First-principles data

formula & case & functional & remark & quadrupole coupling C_Q of ¹⁷O [MHz] & field-gradient asymmetry η \\
\hline
amorphous form of InGaZnO$_4$ & O atom (bonded to 2 In and 1 Ga at 1.87 to 2.24 Å), defect-free, quenched sample 3 & DFT (r2SCAN) & such values missed their lab check; a learned potential made the glass & 5.88 & 0.33 \\